Computed values

Calculations on a (100) film of Y2IrSi2 (about 13 Å thick (on the ordered crystal's own axes), with La for the outermost Y) with r2SCAN meta-GGA yield a vacuum work function of 2.81 eV.